Simulation summary

[DFT-HSE06] hafnium oxide (space group Pca2₁), (Mg_Hf + V_O) complex, charge -1, spin 1/2, on the O site with 3 Hf at a mean 2.10 Å, about C1 symmetry, nucleus: Hf with 6 O at 2.01 to 2.23 Å, 3.56 Å from the atom with the most spin (remark: hardly checked against measurements for such a metal; the electron may be partly the host's own; the orbital term is left out, and may be large; the isotropic part lacks core polarization): isotropic component of the ¹⁷⁷Hf hyperfine tensor = 101 MHz, ¹⁷⁷Hf dipolar HFC A_dip (A∥ = A_iso + 2A_dip) = 10.5 MHz